DFT results

Crystal & Symmetry & Method & Result \\
\hline
CdGa2Li2Sn & R3m & MACE-MPA-0 (machine-learned potential) & elastic stiffness constant C44 15.74 GPa; ν_VRH 0.290; longitudinal sound velocity vl (polycrystalline) 3.436 km s⁻¹; polycrystalline shear wave velocity 1.867 km s⁻¹; ΘD (elastic) 222.7 K \\
2H-AlP & - & MACE-MPA-0 (machine-learned potential) & elastic stiffness constant C44 36.48 GPa \\